First-principles data

When a Cl atom (bonded to Si, and to Al of the surface; one of 2 alike) of intact adsorbed Si2Cl6 on bare α-Al2O3(0001) (coverage 0.73 per nm²) is calculated with r2SCAN on r2SCAN+rVV10 geometries (remark: at best metastable, as a reacted form is lower), the ground-state Bader charge of Cl is -0.75 e, the Cl Bader charge (core-hole state, incl. hole charge) is -0.03 e, the screening electrons gained by the adsorbate with the core hole (Bader count, which overstates charge transfer) is 0.10 and the spread of the Cl 2p3/2 initial-state shifts across like atoms (highest minus lowest) is 0.11 eV.

When a Cl atom (bonded to 2 Zr of the surface) of the adsorbed product of the step HfCl4 → HfCl3* + Cl* on bare monoclinic-phase ZrO₂ (1̄11) substrate (adsorption density 0.75 nm⁻²) is calculated with r2SCAN on r2SCAN+rVV10 geometries (remark: the product may have lower forms), the ground-state Bader charge of Cl is -0.69 e, the Cl Bader charge (core-hole state, incl. hole charge) is 0.02 e and the screening electrons gained by the adsorbate with the core hole (Bader count, which overstates charge transfer) is 0.23.